- TaIrCo (10-10) (No. 194), 11.0 Å film: r2SCAN surface energy 2.70 J/m²
- ZrRhCuSi2 (1 0 0) (No. 119), 5.6 Å film: PBEsol surface energy 2.36 J/m²
- Ta3W2Mo3 (Immm), (100) surface, 6.4 Å film: PET-OMat-S (machine-learned potential) surface energy 3.44 J/m²
- La3ZnAl3Si2 (10-10) (No. 189), 12.5 Å film: HISS (remark: doubtful: it includes the strain energy of another functional's geometry) surface energy 1.04 J/m²
- ScMo5 (1 0 0) (No. 65), 11.1 Å film: r2SCAN surface energy 2.53 J/m²
- CaYCu2Ge2 (P-3m1), (11-20) surface, 8.4 Å film: PBEsol surface energy 1.36 J/m²
- Ba2CdAsBi (Cmc21), (110) surface, 18.3 Å film: r2SCAN surface energy 0.64 J/m²
- LaZnPO (1 0 1) (No. 129), 7.3 Å film: r2SCAN+D3(BJ) (remark: doubtful: it includes the strain energy of another functional's geometry) surface energy 1.08 J/m²